Simulation summary

vacant O site with 2 additional H near the a-HfO2/a-SiO2 interface (model #2), within non-crystalline HfO2, 0.3 Å from interface no. 1 by HSE06 (remark: one site in one model; a lower structure may be missing; includes a wider rearrangement of the stack; its depth differs with its charge; not checked against measurements) → binding energy (positive if bound) relative to 2 separate atoms of interstitial H 3.9 Å into the amorphous SiO2 (Fermi level at mid-gap of amorphous HfO2) -0.14 eV
near-interface O vacancy complexed with 2 H atoms for SiO2 on the polar faces of GaN, depth 2.5 Å in a-SiO2 from interface 1 with the Ga face (0001) of GaN by r2SCAN (remark: one site in one model; the defect moves or rebonds away from this site; not checked against measurements) → binding energy (positive if bound) relative to 2 separate atoms of interstitial H 3.9 Å into the amorphous SiO2 (Fermi level at mid-gap of GaN) -1.26 eV